First-principles data

* Li$_3$SrCuS$_3$ in R3m, no. 160: DFT-r2SCAN shear modulus 38 GPa, Young's modulus 92 GPa
* Th$_4$Ir$_7$Cu in R-3m, no. 166: DFT-r2SCAN shear modulus 74 GPa, Young's modulus 197 GPa
* Co$_3$Ni$_2$Cu$_8$ in R-3m, no. 166: DFT-r2SCAN shear modulus 65 GPa, Young's modulus 174 GPa
* CaYMnC$_2$ in Pnma, no. 62: DFT-r2SCAN shear modulus 54 GPa, Young's modulus 135 GPa
* Ca3CrO4 in Pmmm: DFT-r2SCAN shear modulus 79 GPa, Young's modulus 194 GPa
* Li$_2$BaFeAlAs$_2$P in Pmmn, no. 59: DFT-r2SCAN shear modulus 38 GPa, Young's modulus 92 GPa
* GeV$_2$O$_6$ in P4$_2$/mnm, no. 136: r2SCAN+U shear modulus 141 GPa, Young's modulus 358 GPa
* Nb$_3$Mn$_5$Al$_2$ in I4/m, no. 87: DFT-r2SCAN shear modulus 61 GPa, Young's modulus 155 GPa
* MnZrO$_3$ in R-3, no. 148: r2SCAN+U shear modulus 56 GPa, Young's modulus 150 GPa
* LaY2Ti4N8 in I4/mmm: DFT-r2SCAN shear modulus 64 GPa, Young's modulus 169 GPa
* MnFeSi in Pnma, no. 62: DFT-r2SCAN shear modulus 83 GPa, Young's modulus 214 GPa
* MgSiO$_3$ ilmenite: DFT-r2SCAN shear modulus 134 GPa, Young's modulus 332 GPa; vs observed: shear modulus = 132 GPa (ilmenite structure, 298 K, isotropic average); MgSiO3 (phase not stated): Young's modulus = 90 GPa (ceramic)
* LiNbFe2P2 in P4/nmm: DFT-r2SCAN shear modulus 68 GPa, Young's modulus 171 GPa
* Mn$_5$Co$_2$Al in Pmn2$_1$, no. 31: DFT-r2SCAN shear modulus 75 GPa, Young's modulus 183 GPa
* CaZnOTe in P63mc: DFT-r2SCAN shear modulus 28 GPa, Young's modulus 72 GPa
* Mo2(BO3)F3 in R32: DFT-r2SCAN shear modulus 50 GPa, Young's modulus 133 GPa
* Fe2MoO6 in P63/mmc: r2SCAN+U shear modulus 31 GPa, Young's modulus 84 GPa
* SrAlSi$_5$O$_2$N$_7$ in P1, no. 1: r2SCAN+rVV10 shear modulus 74 GPa, Young's modulus 191 GPa
* MoMnAl$_2$Ge$_2$ in C2, no. 5: DFT-r2SCAN shear modulus 83 GPa, Young's modulus 205 GPa
* Fe$_3$Sb in P6$_3$/mmc, no. 194: DFT-r2SCAN shear modulus 48 GPa, Young's modulus 126 GPa
* CsNiO$_2$ in Cmce, no. 64: r2SCAN+U shear modulus 13 GPa, Young's modulus 36 GPa
* MnCuBi in P4/nmm, no. 129: DFT-r2SCAN shear modulus 22 GPa, Young's modulus 58 GPa
* Mn$_5$SiB$_2$ in I4/mcm, no. 140: DFT-r2SCAN shear modulus 135 GPa, Young's modulus 317 GPa
* ZnV$_3$O$_7$ in Pnma, no. 62: r2SCAN+U shear modulus 38 GPa, Young's modulus 98 GPa